Computed values

Ba2F2BrI (P4mm), neutral F interstitial, 24-atom cell by r2SCAN+D3(BJ)-ATM (remark: doubtful) → total spin magnetic moment of the cell 0.333 μ_B, largest on-site spin moment 0.104 μ_B
Ta3V (Fm-3m, no. 225), (110) face, 4.5 Å thick by MVS → density of states within about 0.2 eV of the Fermi energy 1.374 states/eV per atom
Cu3Sn (Pm-3m, no. 221), (111) face, 8.8 Å thick by r2SCAN meta-GGA → surface energy 0.83 J/m2
Pd12Au3Sb (P4/mmm, no. 123), Au_{Pd}× (site 5 of 5), periodic cell with 32 atoms by GAM → density of states within about 0.4 eV of the Fermi energy 0.997 states/eV per atom